Computed values

According to r2SCAN with hybrid band edges, the interface between a-Ta₀.₈Si₀.₂O₂.₀₆N₀.₂₃ and 4H-SiC (remark: a learned potential made the glass) has a hole barrier of 1.86 eV.
At the r2SCAN with HSE06 band edges level, Bi on GaAs(001) (remark: this method failed a lab check: a barrier's change between two contacts on one III–V crystal; this method failed a lab check: a barrier's change between two nitrides or other such compounds on Si or Ge) shows an electron barrier of 0.570 eV and a hole barrier of 0.655 eV. When Bi on GaAs is measured, the Schottky barrier for electrons is 0.9 eV (300 K, n-type, highest reported value) and the Schottky barrier for holes is 0.61 eV (single crystal, (100) face, p-type, I-V).
According to DFT-r2SCAN, Fe10AlB3 in Fm-3m has a magnetic moment of 1.67 μB/atom.
At the r2SCAN+rVV10 level, the Ag (111)–MgF₂ (100) (rutile type) interface (remark: this method failed a lab check: a work of adhesion's change between two substrates) shows a work of separation of 0.330 J/m², a work of adhesion (at most twice the metal's surface energy) of 0.335 J/m² and a contact angle of 137 degrees.
According to r2SCAN+rVV10, orthorhombic Sr₃GeO (010) on tetragonal SrO₂ (001) has a work of separation of 0.763 J/m², a shortest distance across of 2.41 Å and an interface dipole of 0.164 eV.
According to r2SCAN+rVV10 with HSE06 band edges, ML GaS contacted by graphite (remark: this method failed a lab check: a barrier's change between two contacts, against spectra) has an electron barrier of 1.00 eV and a hole barrier of 2.27 eV.
According to r2SCAN+rVV10 with HSE06 band edges, Fm-3m Cu(100) on I4/mmm Sr4As2O(001) (remark: this method failed a lab check: a barrier's change between two metals on one substrate) has an electron barrier of 0.568 eV and a hole barrier of 1.18 eV.
At the r2SCAN+rVV10 level, monoclinic NbSb₂ (10-1) on orthorhombic TiSi (210), coincidence cell 3 shows a work of separation of 1.36 J/m², a shortest distance across of 2.62 Å and a contact potential of 0.364 eV.
According to r2SCAN+rVV10, monoclinic Bi₂In₄S₉ (001) on tetragonal CuInSe₂ (110) has a work of separation of 0.840 J/m², a shortest distance across of 2.26 Å and an interface dipole of -0.0430 eV.
At the r2SCAN+rVV10 with HSE06 band edges level, P63/mmc NbSe2(0001) on P-3m1 Ge2Sb2Te5(0001) (remark: this method failed a lab check: a barrier's change between two metals on one substrate) shows an electron barrier of 0.502 eV and a hole barrier of -0.169 eV.
According to r2SCAN+rVV10, trigonal Zr₅Te₆ (10-10) on hexagonal YSF (0001) (remark: this method failed a lab check: work of separation) has a work of separation of 0.971 J/m².
At the r2SCAN+rVV10 level, hexagonal AuSn (0001) on trigonal BaMg₂P₂ (0001), coincidence cell 2 shows a shortest distance across of 2.39 Å and an interface dipole of 1.66 eV.